With PBEsol, we obtain for interstitial F at the Σ11 (113)[1-10] symmetric tilt grain boundary in fluorite NiSi2 (one solute atom per 0.72 nm²) (remark: not checked against measurements) a Rice-Wang embrittlement energy per solute atom, signed negative for embrittlers and positive for cohesion enhancers, solute not redistributed after cleavage of -1.07 eV.

With r2SCAN, we obtain for O-doped Σ7 (21-30)[0001] symmetric tilt grain boundary of hcp Ru (area per solute atom of 0.61 nm²) (remark: only its sign was checked against measurements; the host has moments that may be an artifact) a solute-induced change in the work of separation per solute atom in the Rice-Wang model, lowest-energy site on either fracture surface (negative = embrittling) of -2.00 eV and a W_sep(segregated) − W_sep(clean), solute at the lowest-energy site on either fracture surface of -0.53 J/m^2.

Calculations on Mn at the coincidence interface of Ru(0001) with β-Si3N4(0001) (A = 1.58 nm² per solute, coincidence lattice of 25:3 surface meshes, azimuthal rotation 30°, Si3N4 strained by 2.6% and 2.6%) with r2SCAN (remark: this method missed its lab check; an idealized interface, with no sites tried inside the Si3N4) yield a Rice-Wang strengthening energy per solute atom (positive = strengthening, negative = embrittling), solute remaining on the Ru surface of 0.07 eV and a change in work of separation per unit area (solute on the Ru fracture surface) of 0.01 J/m^2.

Calculations on Mg at the Σ7 symmetric tilt GB with (321) boundary plane and [-111] rotation axis in fcc Cu (area per solute atom of 0.96 nm²) with RPBE (remark: only its sign in r2SCAN was checked against measurements) yield a Rice-Wang embrittlement energy per solute atom, signed negative for embrittlers and positive for cohesion enhancers, solute not redistributed after cleavage of 0.14 eV.

Calculations on P at the coincidence interface of Mo(110) with N-terminated TiN(111) (one solute atom per 0.98 nm², matched at 14:13 surface cells, rotated by 0.8°, TiN strained by 0.2% and -2.7%) with RPBE (remark: the same calculation in r2SCAN missed its lab check; an idealized interface, with no sites tried inside the TiN; the fracture surfaces are metastable) yield a Rice-Wang strengthening energy per solute atom (positive = strengthening, negative = embrittling), solute remaining on the Mo surface of -1.86 eV.

With PBEsol, we obtain for substitutional Cu on the Al site at the Σ3 (111)[1-10] symmetric tilt grain boundary of CsCl-type RhAl (area per solute atom of 0.61 nm²) (remark: not checked against measurements; the fracture surfaces are metastable) a Rice-Wang embrittlement energy per solute atom, signed negative for embrittlers and positive for cohesion enhancers, solute not redistributed after cleavage of 0.70 eV.

With r2SCAN, we obtain for Si segregated at the Σ5 (310)[001] symmetric tilt grain boundary in bcc Mo (area per solute atom of 0.78 nm²) (remark: only its sign was checked against measurements) a solute-induced change in the work of separation per solute atom in the Rice-Wang model, lowest-energy site on either fracture surface (negative = embrittling) of -1.02 eV and a W_sep(segregated) − W_sep(clean), solute at the lowest-energy site on either fracture surface of -0.21 J/m^2.

With RPBE, we obtain for Mn on the Al sublattice at the Σ5 (210)[001] symmetric tilt GB of Cu3Au-type Al3Sc (area per solute atom of 1.12 nm²) (remark: not checked against measurements) a Rice-Wang embrittlement energy per solute atom, signed negative for embrittlers and positive for cohesion enhancers, solute not redistributed after cleavage of 1.23 eV.

Calculations on the Σ5 (310)[001] symmetric tilt coincidence-site-lattice boundary in CsCl-type NiAl with S occupying the Al site (area per solute atom of 0.78 nm²) with r2SCAN (remark: not checked against measurements; a lower, rearranged form isn't counted; the host has moments that may be an artifact) yield a Rice-Wang embrittlement energy per solute atom, signed negative for embrittlers and positive for cohesion enhancers, solute not redistributed after cleavage of -1.16 eV, a Δ(2γ_int), solute left at its as-cleaved site of -0.24 J/m^2 and a surface segregation energy from a substitutional site in bulk NiAl, solute left at its as-cleaved site (negative if bound) of -2.83 eV.

With r2SCAN, we obtain for Co substitution for Ni at the (110) TB in MnP-type NiSi (area per solute atom of 0.68 nm²) (remark: not checked against measurements; the fracture surfaces are metastable) a Rice-Wang embrittlement energy per solute atom, signed negative for embrittlers and positive for cohesion enhancers, solute not redistributed after cleavage of 0.48 eV, a Δ(2γ_int), solute left at its as-cleaved site of 0.11 J/m^2 and a surface segregation energy from a substitutional site in bulk NiSi, solute left at its as-cleaved site (negative if bound) of 0.47 eV.

With RPBE, we obtain for Al at the Σ9 symmetric tilt grain boundary with [1-10] tilt axis and (114) habit plane in fcc Ir (area per solute atom of 1.25 nm²) (remark: only its sign in r2SCAN was checked against measurements; the parted cell's thin grains changed as it relaxed) a Rice-Wang embrittlement energy per solute atom, signed negative for embrittlers and positive for cohesion enhancers, solute not redistributed after cleavage of -0.12 eV.

With RPBE, we obtain for F solute at the Σ3 (112)[1-10] STGB in fcc Al (area per solute atom of 0.78 nm²) (remark: only its sign in r2SCAN was checked against measurements) a solute-induced change in the work of separation per solute atom in the Rice-Wang model, lowest-energy site on either fracture surface (negative = embrittling) of -1.44 eV.